Computed values

- IrPtSi<sub>2</sub> (P2<sub>1</sub>/m, monoclinic), (010)-oriented surface, slab thickness = 3.6 Å: GGA-PBE near-Fermi-level density of states (DOS, window half-width ≈ 0.2 eV) 0.527 states/eV per atom
- YMnAl, thin film exposing the (100) face, about 10 Å thick, orientation given in the ordered crystal's axes, with gallium in place of the outermost aluminum: GGA-PBEsol near-Fermi-level density of states (DOS, window half-width ≈ 0.2 eV) 0.998 states/eV per atom, near-E<sub>F</sub> spin polarization -22.83 %, maximum spin magnetic moment on a single atom 2.785 μB
- LuOs<sub>2</sub>Si<sub>2</sub> (I4/mmm, tetragonal), (100)-oriented surface, slab thickness = 8.2 Å: r²SCAN+rVV10 near-Fermi-level density of states (DOS, window half-width ≈ 0.2 eV) 0.802 states/eV per atom
- RhAl (rhodium aluminide), thin film exposing the (110) face, t ≈ 8 Å, outermost Al atoms replaced with Zr: GGA-PBEsol near-Fermi-level density of states (DOS, window half-width ≈ 0.2 eV) 0.615 states/eV per atom
- In<sub>2</sub>SbBi (P2<sub>1</sub>/m, monoclinic), (010)-oriented surface, slab thickness = 4.8 Å: GGA-PBEsol (remark: doubtful) near-Fermi-level density of states (DOS, window half-width ≈ 0.2 eV) 0.225 states/eV per atom
- ordered Ta<sub>0.5</sub>Nb<sub>0.5</sub>S<sub>2</sub> (P2/m, monoclinic), 2D slab, 2-layer stack: PBE+D3(BJ) near-Fermi-level density of states (DOS, window half-width ≈ 0.2 eV) 0.517 states/eV per atom
- α-scandium: DFT-LDA near-Fermi-level density of states (DOS, window half-width ≈ 0.2 eV) 2.032 states/eV per atom
- TiNb (I41/amd), (110) surface, 9.1 Å film: GGA-PBE near-Fermi-level density of states (DOS, window half-width ≈ 0.2 eV) 1.545 states/eV per atom
- MoGeSi (I4mm, tetragonal): GGA-PBEsol near-Fermi-level density of states (DOS, window half-width ≈ 0.2 eV) 0.123 states/eV per atom, arithmetic mean of the Voigt and Reuss shear moduli 168.2 GPa, Hill Young's modulus E<sub>H</sub> 393.5 GPa, elastic stiffness constant C<sub>11</sub> 379.8 GPa, elastic stiffness constant C<sub>12</sub> 112.1 GPa, elastic stiffness constant C<sub>13</sub> 92.67 GPa
- η2-AlCu: r²SCAN near-Fermi-level density of states (DOS, window half-width ≈ 0.2 eV) 0.201 states/eV per atom
- TaSnS<sub>2</sub>Se<sub>2</sub> (Pm, monoclinic), 2D slab, number of layers: 1: PBE+D3(BJ) near-Fermi-level density of states (DOS, window half-width ≈ 0.2 eV) 0.429 states/eV per atom
- AgAl (R-3m), (10-10) surface, 5.1 Å film: GGA-PBEsol near-Fermi-level density of states (DOS, window half-width ≈ 0.2 eV) 0.431 states/eV per atom
- Ta<sub>2</sub>Si (ditantalum silicide) (I4/mcm, tetragonal), (101)-oriented surface, slab thickness = 9.8 Å: RPBE near-Fermi-level density of states (DOS, window half-width ≈ 0.2 eV) 0.827 states/eV per atom
- ordered Al<sub>0.5</sub>Ga<sub>0.5</sub>As (P4/mmm, tetragonal), (110)-oriented surface, slab thickness = 8.0 Å: GGA-PBE (remark: doubtful) near-Fermi-level density of states (DOS, window half-width ≈ 0.2 eV) 0.667 states/eV per atom
- HfC (hafnium carbide), thin film exposing the (110) face, t ≈ 10 Å, outermost Hf atoms replaced with Zr: GGA-PBE near-Fermi-level density of states (DOS, window half-width ≈ 0.2 eV) 0.327 states/eV per atom
- ZrN (zirconium nitride) (P6<sub>3</sub>/mmc, hexagonal): r²SCAN near-Fermi-level density of states (DOS, window half-width ≈ 0.2 eV) 0.252 states/eV per atom